formula, space group, case, method, remark, result
NiSi (nickel monosilicide), Pmmn, "(010)-oriented surface, film thickness 8.2 Å", PBE, -, average DOS within approximately ±0.2 eV of the Fermi level 0.315 states/eV per atom
NiAl (nickel monoaluminide), R-3m, "(10-10)-oriented surface, film thickness 3.9 Å", PET-OMat-S (machine-learned potential), -, specific surface energy 1.51 J m-2
BiSbS3, R3m, "2D form, 3 monolayers", HSE06, doubtful, ionization potential (IP) 5.93 eV
ordered Sn0.25Ge0.5Si0.25, I2_12_12_1, -, PET-OMat-S (machine-learned potential), -, maximum phonon frequency at Γ (simulation cell) 357.3 cm^-1; mixing energy relative to Ge3Si and Sn3Si in the P-4m2 structure 19.05 meV atom⁻¹
B2 ruthenium monoaluminide, Pm-3m, "neutral antisite Ru on the Al sublattice (RuAl), 32-atom supercell, Ru-rich conditions", PBEsol, -, defect formation enthalpy ΔH_f 1.21 eV
ordered Sn0.125Si0.875, R3m, "neutral Si monovacancy (VSi) (site 3 of 7), 32-atom simulation cell", PBE, -, calculated E_gap (HOMO-LUMO) 0.000 eV
alpha-quartz silicon dioxide, -, "neutral interstitial Cu (Cu_i), 27-atom supercell, Si-rich conditions", MACE-MPA-0 (machine-learned potential), -, defect formation enthalpy ΔH_f 2.95 eV
ZrOs2, P63/mmc, "neutral Zr-on-Os antisite (6-fold site), 36-atom cell, Os-rich", r2SCAN, doubtful: it includes the strain energy of another functional's geometry, defect formation enthalpy ΔH_f 1.92 eV